r2SCAN+rVV10 gives SrLaAuSe3 (P21/m) a Sr-site Vzz of 3.39 ×10²¹ V/m², an EFG asymmetry (Sr) of 0.63, an unsigned quadrupole coupling constant (QCC) of Sr of 25.0 MHz, a highest zero-field quadrupole resonance frequency of the Sr nuclei of 4.03 MHz, a La-site Vzz of -1.07 ×10²¹ V/m² and an EFG asymmetry (La) of 0.72.

r2SCAN meta-GGA gives Zr₃NiAl₂C (Fd-3m) a C-site Vzz of -0.22 ×10²¹ V/m² and an EFG asymmetry (C) of 0.00.